| Crystal | Case | Method | Remark | net Hf deposition per ALD cycle at 100 °C [atoms/nm²] | net N deposition per ALD cycle at 100 °C [atoms/nm²] | net Hf deposition per ALD cycle at 200 °C [atoms/nm²] | net N deposition per ALD cycle at 200 °C [atoms/nm²] | net Hf deposition per ALD cycle at 300 °C [atoms/nm²] | net N deposition per ALD cycle at 300 °C [atoms/nm²] |
|---|---|---|---|---|---|---|---|---|---|
| thermal ALD, film: HfN, starting surface: HfN(100), mixed Hf/N termination, pulse sequence: HfBr4, NH3 | doses: 10 Pa for 2 s then 100 Pa for 10 s, with 5 s purges | a mean-field microkinetic model on optB88-vdW//rev-vdW-DF2 (worse than guessing on published processes) | this model missed its lab check; the model lacks some of a nitride's states, so a lack of growth may be false; saturation is unsure, as dense layers rebuild the surface; no growth of HfN; that may be false, as this functional puts deposition too far uphill | 0.00 | 0.00 | 0.00 | 0.00 | 0.00 | 0.00 |